{"compound": "Y3InN2", "space_group": "P63/mmc", "method": "r2SCAN meta-GGA", "volume [Å³ per atom]": 18.9}
{"compound": "InSiTe3", "space_group": "P-31m, no. 162", "method": "G₀W₀@r2SCAN, before the exciton", "calculated band gap by G0W0, before the exciton [eV]": 1.07}
{"compound": "CaNi3Zn2", "space_group": "P6/mmm", "system": "(10-10) surface, no spin", "method": "r2SCAN meta-GGA", "surface energy [J/m²]": 1.44}
{"compound": "BaYAgTe3", "space_group": "Cmcm, no. 63", "method": "HSE06+D3", "calculated least direct gap [eV]": 1.59, "calculated band gap with spin-orbit coupling [eV]": 0.94, "density [g/cm³]": 6.56, "energy above competing phases [meV/atom]": -44}
{"compound": "Li4Sr3Ge2N6", "space_group": "C2/m", "method": "HSE06 hybrid DFT", "calculated least direct gap [eV]": 3.62, "calculated band gap with spin-orbit coupling [eV]": 3.39}
{"compound": "Mn3FeGe4", "space_group": "R3", "method": "r2SCAN meta-GGA", "energy of formation [eV per atom]": -0.02}
{"compound": "Mg2ZnTe3", "space_group": "Cmc21", "method": "G₀W₀@r2SCAN, before the exciton", "calculated band gap by G0W0, before the exciton [eV]": 3.63}
{"compound": "CrTeCl", "space_group": "P3m1, no. 156", "method": "r2SCAN+rVV10", "bulk modulus [GPa]": 27}
{"compound": "RhPS", "space_group": "P213, no. 198", "method": "r2SCAN+rVV10", "volume [Å³ per atom]": 15.0}
{"compound": "La3Ni2Cu3", "space_group": "Cmcm, no. 63", "method": "r2SCAN meta-GGA", "volume [Å³ per atom]": 21.2}
{"compound": "Ti2SnO6", "space_group": "P42/mnm", "method": "r2SCAN+U+rVV10", "energy of formation [eV per atom]": -2.84}
{"compound": "Mn5GeB2", "space_group": "I4/mcm, no. 140", "method": "r2SCAN+DMFT at 600 K with a fixed double counting", "magnetic ions' share of the states at the poorer edge of the gap by DMFT, taken as 0 if there is no gap or a wide band sets it [%]": 0.00}